Calculated properties

r2SCAN on HSE06 geometries run on MgO, pair made of a Ga substitutional on Mg and a Li substitutional on Mg, charge -1, spin 1/2, about C2v symmetry, nucleus: Mg with 6 O at 2.02 to 2.11 Å, 4.36 Å from the atom with the most spin, mean of 2 alike (remark: this charge is never the stable one; the isotropic part lacks core polarization) finished: isotropic hyperfine constant a(²⁵Mg) = -7.80 MHz, ²⁵Mg axial hyperfine parameter b (A∥ = a + 2b) = -0.34 MHz